A neutral Bi antisite on the Ni site (BiNi) (site 3 of 3) in Bi₈Ni₃Y₄ (#115) (30-atom cell, from the pure elements) was studied in HSE06 (remark: doubtful: it includes the strain energy of another functional's geometry), where its defect formation energy equals 2.2 eV.
A (112̄0) slab of NiF₃ (about 10 Å thick) was studied in PBEsol, where its lattice constant a equals 5.109 Å, its lattice constant b equals 7.005 Å, its mean distance to the nearest neighbour equals 1.811 Å and its height between the outermost atoms equals 9.311 Å.